First-principles data

PBEsol on HSE06 geometries run on wurtzite AlN in P63mc, Sb on N's site, charge +1, spin 1/2, about C3v symmetry, nucleus: Al with 4 N at 1.88 to 1.90 Å, 3.56 Å from the atom with the most spin, mean of 6 alike finished: quadrupole coupling eQVzz/h of ²⁷Al = 2.10 MHz, net spin on the atom (in its Voronoi cell) = 0.000 electrons